Computed values

According to r²SCAN, RbCuFCl₂(100) surface (I4/mcm, #140) (d_slab = 7.3 Å) has a specific surface energy of 0.24 J/m2.